DFT results

formula	space group	system	lab value	theory	remark	total magnetic moment per atom [μB per atom]
Pt-Ni compound Pt₂Ni	-	(0001) film, around 13 Å thick, {111} surface in the parent cubic setting, substitutional Pd on the outermost Pt sites	-	GGA-PBE	doubtful	0.52
hcp Ni	P63/mmc	-	Ni (fcc, Fm-3m): saturation moment per atom 0.606 μB (0 K)	LDA	-	0.60